Computed values

Within PET-MAD-S 1.6 (machine-learned potential), monoclinic YSc$_{4}$GaN$_{6}$ [#10] is found to have a mean atomic volume of 11.6 Å3/atom.
Within r2SCAN, orthorhombic AgCd$_{2}$AlS$_{4}$ [#39] is found to have a formation energy from the elements of -0.82 eV/atom.